DFT results

Q: What does DD-r2SCAN give for the H interstitial neighboring a C-on-N substitution (H_i–C_N) in beta-Si3N4 (in its lowest form at each charge) (remark: the pair may not be bound; not checked against measurements)?
A: The E(0/-2) - E_VBM is 5.23 eV, the pressure coefficient of the (0/-2) transition level relative to the valence band maximum is 11 meV/GPa and the pressure coefficient of E_C − ε(0/-2) is 3 meV/GPa.

Q: What does r2SCAN with HSE06 band edges give for a Ru-on-B substitution (Ru_B) in BN (No. 216) (remark: less sure for a partly filled d or f shell; the host's gap may be too narrow)?
A: The E(+1/0) - E_VBM is 3.53 eV, the E_CBM - E(+1/0) is 2.26 eV, the E(0/-1) - E_VBM is 4.66 eV and the E_CBM - E(0/-1) is 1.13 eV.

Q: What does DD-RSH-CAM + a hydrogenic model with r2SCAN's band mass give for interstitial Zn in 3C-SiC (F-43m) (remark: a lower state may be missing; this method missed its lab check)?
A: The E(+2/+1) - E_VBM is 2.27 eV, the E_CBM - E(+2/+1) is 0.17 eV, the E(+1/0) - E_VBM is 2.40 eV and the E_CBM - E(+1/0) is 0.04 eV.

Q: What does r2SCAN+rVV10 + spin-orbit coupling give for Sb substitutional at the S site of freestanding single-layer 2H-WS2 (remark: such values missed their lab check)?
A: The E(+1/0) - E_VBM is -0.31 eV, the E_CBM - E(+1/0) is 2.02 eV, the (+1/0) charge transition level relative to the vacuum level is -6.03 eV, the E(0/-1) - E_VBM is 0.58 eV, the E_CBM - E(0/-1) is 1.13 eV and the (0/-1) charge transition level relative to the vacuum level is -5.14 eV.

Q: What does DD-r2SCAN give for the W interstitial (W_i) in α-GaN (net spin 1 μB at charge +3 and 2 μB at charge +2, in a metastable form at charge +2)?
A: The E(+3/+2) - E_VBM is 2.24 eV and the E_CBM - E(+3/+2) is 1.45 eV.

Q: What does r2SCAN+rVV10 with HSE06 band edges + a hydrogenic model with r2SCAN's band mass give for Cl on Se's site in γ-InSe (R3m) (on the 3a site with 3 In neighbours at a mean 2.65 Å) (remark: this method missed its lab check)?
A: The E(+1/0) - E_VBM is 1.14 eV and the E_CBM - E(+1/0) is 0.02 eV.

Q: What does HISS give for the H interstitial neighboring a La-on-Hf substitution (H_i–La_Hf) in monoclinic HfO2 (No. 14) (net spin 2 μB at charge +2 and 1 μB at charge +1) (remark: the same atoms are lower as another defect; the host itself traps this carrier about as well; this method missed its lab check)?
A: The E(+2/+1) - E_VBM is 0.79 eV and the E_CBM - E(+2/+1) is 5.79 eV.

Task: estimate the r2SCAN+rVV10 result for Mg substitutional at the Mo site of freestanding single-layer 2H-MoTe2 (remark: such values missed their lab check).
Answer: E(-1/-2) - E_VBM 1.37 eV, E_CBM - E(-1/-2) -0.19 eV and (-1/-2) charge transition level relative to the vacuum level -3.71 eV

Task: estimate the HSE result for substitutional Mo (Mo_Si) in diamond cubic Si (in its lowest form at each charge).
Answer: E(0/-1) - E_VBM 1.10 eV, pressure coefficient of the (0/-1) transition level relative to the valence band maximum -11 meV/GPa and pressure coefficient of E_C − ε(0/-1) -7 meV/GPa
In the lab, Si (Fd-3m) shows a defect level above the valence band of 0.3 eV (for Mo, acceptor).

Q: What does G0W0@r2SCAN + r2SCAN relaxation energies give for a Cr-on-Ti substitution (Cr_Ti) in rutile TiO2 (No. 136) (remark: less sure for a partly filled d or f shell; the host's gap is unsure; not converged with the cell's size; not checked against measurements)?
A: The E(+2/+1) - E_VBM is 0.58 eV.

Task: estimate the DD-RSH-CAM result for a W-on-Al substitution (W_Al) in Al5Y3O12 garnet (on the 16a site with 6 O neighbours at a mean 1.92 Å) (remark: spin-orbit coupling matters here, and is left out; less sure for a partly filled d or f shell; the host's gap may be too wide).
Answer: E(+3/+2) - E_VBM 3.39 eV, E_CBM - E(+3/+2) 4.69 eV, E(+2/+1) - E_VBM 4.36 eV, E_CBM - E(+2/+1) 3.73 eV, E(+1/0) - E_VBM 5.38 eV and E_CBM - E(+1/0) 2.71 eV

Q: What does r2SCAN+rVV10 with HSE06 band edges + a polaron self-interaction correction give for a N-on-Se substitution (N_Se) in cristobalite-like GeSe2 (No. 122) (remark: this method missed its lab check)?
A: The E(0/-1) - E_VBM is 0.55 eV and the E_CBM - E(0/-1) is 1.82 eV.

Task: estimate the rev-vdW-DF2 result for interstitial Mo inside the layer in free-standing monolayer 2H-WSe2 (remark: the same atoms are lower as another defect; such values missed their lab check).
Answer: E(+1/0) - E_VBM 0.27 eV, E_CBM - E(+1/0) 1.33 eV, (+1/0) charge transition level relative to the vacuum level -5.04 eV, E(0/-1) - E_VBM 1.56 eV, E_CBM - E(0/-1) 0.04 eV and (0/-1) charge transition level relative to the vacuum level -3.75 eV

Task: estimate the r2SCAN+rVV10 + spin-orbit coupling result for Cr_Mo–V_S complex in free-standing monolayer 2H-MoS2 (remark: such values missed their lab check).
Answer: E(+1/0) - E_VBM -0.10 eV, E_CBM - E(+1/0) 1.83 eV, (+1/0) charge transition level relative to the vacuum level -6.22 eV, E(0/-1) - E_VBM 1.02 eV, E_CBM - E(0/-1) 0.71 eV and (0/-1) charge transition level relative to the vacuum level -5.11 eV

Task: estimate the rev-vdW-DF2 result for a vacancy of S beside a vacancy of S across the layer in free-standing monolayer SnS (puckered) (remark: such values missed their lab check).
Answer: E(+1/0) - E_VBM 0.46 eV, E_CBM - E(+1/0) 1.04 eV, (+1/0) charge transition level relative to the vacuum level -4.33 eV, E(0/-1) - E_VBM 1.36 eV, E_CBM - E(0/-1) 0.15 eV and (0/-1) charge transition level relative to the vacuum level -3.44 eV

Task: estimate the HISS result for an Au-on-Ga substitution (Au_Ga) in zinc-blende GaP (No. 216) (net spin 1 μB at charge -1 and 0 μB at charge -2) (remark: this method missed its lab check).
Answer: E(-1/-2) - E_VBM 1.18 eV and E_CBM - E(-1/-2) 1.36 eV